Simulation summary

2L α-In₂Se₃ (tetrahedral sides outward, AbBcA/BaCcB → AbBcA/CbAaC sliding), P = 1 GPa along the layer normal, ABC notation starting at the bottom, uppercase for anion sites
functional: HSE06-D3(BJ) on r2SCAN+rVV10 geometries
remark: not checked against measurements; a layer's own planes slip at some shifts, so it may keep its form only by symmetry
change in the electrostatic potential step (vacuum above minus below): -42.4 mV
switchable 2D polarization (half the magnitude of the change in the vertical dipole per area): 0.188 pC/m